{"compound": "amorphous In-Ga oxide (In:Ga = 1:5)", "system": "In atom (with a share of the trapped electrons; neighbours O at 2.16, 2.16, 2.22 and 2.35 Å; nearest metal Ga at 2.66 Å; 5.17 Å from the defect) at interstitial H (charge -1; as a hydroxyl; nearest metals Ga at 2.5 Å, In at 2.7 Å, Ga at 2.7 Å, Ga at 2.9 Å and Ga at 2.9 Å)", "method": "HSE06 ΔSCF on r²SCAN geometries", "remark": "not checked against measurements; a learned potential made the glass; metals trap two of the electrons, and in HSE06 such forms are almost never as stable as charge +1; without the cell's charged background, about 0.2 eV higher per unit of positive charge", "ΔEB(In 3d) with respect to the pristine-film In average [eV]": -0.43}
{"compound": "bare Pd(111)", "system": "O atom (bonded to C, and to Pd of the surface) of intact adsorbed Mo(CO)6, coverage 0.95 per nm²", "method": "PBEsol ΔSCF on r²SCAN+rVV10 geometries", "remark": "its lab check passed, but had no case like this; at best metastable, as a reacted form is lower", "O 1s BE (vs. EF, one-point calibration to experiment) [eV]": 530.86}
{"compound": "CHCHC* dissociation into CHC* and CH* on Ir(100)", "method": "harmonic transition-state theory on rev-vdW-DF2", "remark": "this method missed its lab check on barriers", "log10(k1/s⁻¹), forward step, T = 200 °C": 3.0, "log10(k1/s⁻¹), forward step, T = 300 °C": 4.8, "log10(k1/s⁻¹), forward step, T = 400 °C": 6.1, "log₁₀(k_−1/s⁻¹), reverse step, per site with θ = 1 for each reacting adsorbate, T = 300 °C": -3.3}
{"compound": "gas-phase ion-pair formation e⁻ + InMe(NMe2)2 → InMe(NMe2)⁻ + NMe2⁺ (rearranged) + e⁻", "method": "PBE0-D3(BJ)//ωB97X-D3(BJ)", "remark": "not checked against measurements", "minimum energy thermochemically required for the reaction at 0 K [eV]": 6.67}
{"compound": "HfF3-NHHf(OH)3 + H3O⁺ acid hydrolysis reaction (aq, Hf–N cleavage, cluster model of oxidized Hf nitride surface)", "system": "hydrolysis reaction, 3 additional explicit waters, etchant concentration 1 mol/L", "method": "ωB97M-V/C-PCM//B3LYP-D4", "remark": "this method missed its lab check; includes the metal's uptake of water; the metal may hold too few waters; forms with a further bridge, which can be much lower, were left out", "Gibbs free energy of association of the separated reactants into the reactant complex at 25 °C [kJ mol⁻¹]": -262.6, "activation free energy ΔG‡ for breaking the Hf-N bond at 25 °C (referenced to infinitely separated reactants) [kJ mol⁻¹]": -179.0, "relative Gibbs energy of the post-reaction complex (25 °C, separated reactants as zero) [kJ mol⁻¹]": -288.3}
{"compound": "fluorinated monoclinic ZrO2(-111), with 18.0 F per nm²", "system": "band of the Zr-F stretch of F bonded to two Zr (mixed with the antisymmetric Zr-F stretch of F bonded to three Zr; the lower in wavenumber of 2 such; 3 modes per cell), 1.3 nm² supercell", "method": "r²SCAN+rVV10", "mean length of the bonds involved in the stretch [Å]": 2.082, "interatomic force constant along the bond axis, from the Cartesian Hessian [eV/Å²]": 8.5}
{"compound": "hydroxylated anatase TiO2(001) slab with 4.7 terminally bound OH per nm² of surface", "system": "C atom (bonded to H and 2 C) of intact adsorbed acetylacetone (enol), adsorbed at an areal density of 0.78/nm²", "method": "r²SCAN+rVV10", "remark": "the real surface's full reconstruction is left out", "d_C-H [Å]": 1.08, "lower end of the C–C bond-length range [Å]": 1.38, "largest bonded C–C distance [Å]": 1.41, "Δz above the uppermost heavy atom of the adsorbate-free surface [Å]": 2.1}
{"compound": "additional O atom in a-Ta4N5", "system": "single-cell value without ZPE, topmost saddle of the optimal percolation path, neighbors Ta (1.96 Å), Ta (1.96 Å), Ta (2.07 Å)", "method": "PBEsol on rescaled r²SCAN geometries", "remark": "not checked against measurements; a most stable site has a host atom moved to another place, and a lower one may have been missed; for H in metallic glasses such barriers are mostly above the measured ones; a learned potential made the glass", "energy barrier to diffusion E_diff [eV]": 3.36}
{"compound": "α-aluminum(III) oxide", "system": "Zn–N defect pair (Zn_{Al}–N_{O}), charge -1, spin 1/2, about C1 symmetry, nucleus: Zn with 5 O at 1.94 to 2.19 Å and 1 N at 2.20 Å, part of the defect, 2.2 Å from the atom with the most spin", "method": "PBEsol on HSE06 geometries", "eQV_zz/h (⁶⁷Zn) [MHz]": 14.9, "local spin population from Voronoi analysis [electrons]": 0.066}
{"compound": "Mg diffusion along the symmetrical [1-10] tilt boundary (Σ = 3, (112) boundary plane) in body-centred cubic Mo", "method": "RPBE", "remark": "the same calculation in r2SCAN missed its lab check", "Em(Mg_Mo–V_Mo) along [1-10] [eV]": 1.35, "Em(Mg_Mo–V_Mo) along [11-1] [eV]": 1.18}
{"compound": "a-InGaO (In:Ga = 1:2)", "system": "O atom (bonded to 3 In at 2.05 to 2.09 Å), pristine structure from quench run 8", "method": "r²SCAN", "remark": "such values missed their lab check; a learned potential made the glass", "¹⁷O QCC (C_Q) [MHz]": 5.31, "asymmetry parameter of the nuclear quadrupole interaction": 0.73}
{"compound": "Al(C2H5)3 on Al-terminated theta-phase CuAl2(001) with a preadsorbed iodine density of 6.2 × 10¹⁴ atoms/cm²", "system": "1.46 nm² surface supercell", "method": "rev-vdW-DF2", "longest aluminum-carbon bond length in the adsorbate [Å]": 1.99, "C–C bond length in the adsorbate [Å]": 1.54}
{"compound": "InP (indium monophosphide)", "space_group": "F-43m, no. 216", "system": "beryllium replacing indium at the phosphorus core of the Lomer edge dislocation, Burgers vector 1/2⟨110⟩, line along ⟨110⟩, glide plane (001), core structure: 5/7 ring, one defect per 16.7 Å of line", "method": "r²SCAN", "remark": "this method missed its lab check in Si; includes the potential of a charged line, which depends on the cell; the crystal between the cell's cores is strongly sheared", "Eb to the dislocation (Eb > 0 attractive), EF − E_VBM = 0.37 eV [eV]": 0.88, "Eb to the dislocation (Eb > 0 attractive), EF − E_VBM = 0.61 eV [eV]": 0.88}
{"compound": "the aqueous conversion of [Ru(C2H3O2)(OH)3(H2O)2] (octahedral, triplet, ligand bound by 1 carboxyl O) to [Ru(C2H3O2)(OH)3(H2O)2] (octahedral, singlet, ligand bound by 1 carboxyl O)", "system": "ligand, in any protonation state: acetate", "method": "LC-ωPBE-D3(BJ)/SMD//B3LYP-D4 with no outer waters", "remark": "not checked against measurements", "standard Gibbs free energy change at 25 °C [kJ mol⁻¹]": 27.2}
{"compound": "gas-phase protolysis Cu(iPr-amd) + (CH3)2NNH2 → Cu(CH3N(CH3)NH) + HiPr-amd", "system": "HiPr-amd: N,N'-diisopropylacetamidine, iPr-amd: N,N'-diisopropylacetamidinate", "method": "PW6B95-D3(BJ)//ωB97X-D3(BJ)", "remark": "the same calculation in ωB97M-V missed its lab check on activation energies; the saddle lies below the separated products", "activation enthalpy ΔH‡ at 298 K for the singlet pathway from isolated reactants [kJ mol⁻¹]": -78.0}
{"compound": "HN(CH3)2 adsorbed on Al/Cu-terminated η2-CuAl(001) (axes b < c < a)", "method": "r²SCAN+rVV10//rev-vdW-DF2", "remark": "the same calculation in rev-vdW-DF2 missed its lab check on binding energies", "harmonic Gibbs free energy of adsorption at 10 Pa and 200 °C [eV]": -0.22, "harmonic Gibbs free energy of adsorption at 10 Pa and 300 °C [eV]": 0.04, "harmonic Gibbs free energy of adsorption at 10 Pa and 400 °C [eV]": 0.29}
{"compound": "bare Au(111)", "system": "ordered monolayer of the phosphonic acid C11H25O4P (R-PO(OH)2 → RPO3H* + ½ H2, R = 11-hydroxyundecyl), 3.43 molecules per nm², 1 per cell", "method": "optB88-vdW on rev-vdW-DF2 geometries", "remark": "not checked against measurements; without the herringbone reconstruction", "monolayer formation energy per molecule from the uncoated substrate and the vapor (negative values favorable) [eV]": -1.79}
{"compound": "a-In–Ga–Zn–O with cation ratio In:Ga:Zn = 2:1:3", "system": "Zn atom (bonded to 4 O; 3.84 Å from the defect) at interstitial H (charge -1; as H on metal; nearest metals Zn at 1.7 Å, Ga at 1.8 Å, In at 2.6 Å, Ga at 3.0 Å and Zn at 3.0 Å)", "method": "LAK on r²SCAN geometries", "remark": "such values missed their lab check; a learned potential made the glass; usually not the lowest form at this charge", "⁶⁷Zn quadrupole coupling C_Q (eQV_zz/h) [MHz]": 14.3}
{"compound": "(111)-oriented polar orthorhombic Hf0.5Zr0.5O2 (space group Pca2_1) between short-circuited (0001)-oriented ruthenium electrodes", "system": "6-cation-plane ordered-alloy film, hcp Ru electrodes strained to the film's in-plane lattice, abrupt monodomain model, P referenced to cubic fluorite, top electrode's interfacial plane replaced by Nb, polarization directed away from the top interface", "method": "LDA on r²SCAN+rVV10 geometries", "remark": "not checked against measurements", "internal electric field along the film normal (positive along the polarization) [MV/cm]": 6.3}
{"compound": "fcc Rh Σ3(111)[1-10] symmetric tilt GB (coherent twin) with C solute", "system": "interstitial site, solute coverage 1.33 atoms/nm²", "method": "r²SCAN + Landauer transport", "remark": "this method missed its lab check on pure metals' clean boundaries; the solute hardly binds there; the solute's site lies off the boundary plane; may not be converged", "additional specific resistance due to the solute [fΩ m²]": 0.031, "Sharvin-corrected specific resistance [fΩ m²]": 0.105, "mean electron reflectivity [%]": 18.8, "specific Landauer conductance (per unit area) [×10¹⁵ S/m²]": 1.797}
{"compound": "Ru (elemental ruthenium)", "space_group": "P6_3/mmc, no. 194", "system": "Zr randomly substituted for Ru, N_defects/N_sites = 6.2/100", "method": "PBEsol", "RMS atomic displacement from lattice sites [Å]": 0.07, "largest principal strain against the perfect crystal at equal volume, in any cell, uncertain by up to 2 points [%]": 0.4}
{"compound": "CuAu-I ordered In0.5Ga0.5As", "system": "C–C defect pair (C_{As}–C_{As}), In and Ga in alternate (001) planes (the real alloy is mostly random), charge +2, C1 symmetry, local vibrational mode: the 3rd highest of 4 found about its light atoms", "method": "HSE06 at r²SCAN's lattice", "harmonic vibrational frequency (64-site supercell, single k-point) [cm-1]": 308}
{"compound": "hydrolysis of the Si–C bond of Si(OH)3-CH3 (a low-k organosilicate cluster model) in aqueous solution", "system": "dissociative pathway, +6 explicit H2O, plain water", "method": "ωB97M-V/SMD//B3LYP-D4", "remark": "this method missed its lab check", "gas-phase electronic component of the free-energy barrier at 25 °C [kJ mol⁻¹]": 136.5, "implicit solvation term in ΔG‡ (25 °C) [kJ mol⁻¹]": 10.1, "ΔZPE term of the free-energy barrier ΔG‡ at 25 °C [kJ mol⁻¹]": 0.5, "thermal enthalpy component of the free energy barrier at 25 °C [kJ mol⁻¹]": -4.5, "entropy term (-TΔS) of the free energy barrier at 25 °C [kJ mol⁻¹]": 55.0}
{"compound": "a-HfO2/a-InGa3Zn2O8 stack", "system": "O atom (bonded to 2 Ga at 1.89 to 1.96 Å, 1 In at 2.14 Å and 1 Zn at 2.22 Å; 3.6 Å from the defect's centre; 2.6 Å into the amorphous InGa3Zn2O8 from the interface) at an O vacancy with 2 N in place of 2 O beside it (charge +6; 0.5 Å into the amorphous InGa3Zn2O8 from the interface) in a stack", "method": "r²SCAN ΔSCF on HSE06 geometries", "remark": "atoms' shifts narrowly missed their lab check; one small model of the interface; includes a wider rearrangement of the stack; an unsure alignment; atoms move off their sites; the defect has rebonded away from its first site", "XPS binding-energy shift of O 1s from the same atom's defect-free value [eV]": 1.74}